Computed values

compound & space group & system & theory & longest C–neighbour distance in the first coordination sphere [Å] & (100) out-of-plane strain [%] \\
\hline
Zr5HfC6 & C2/m, #12 & +2.25% isotropic strain within the (100) plane & r2SCAN & 2.391 & -1.174 \\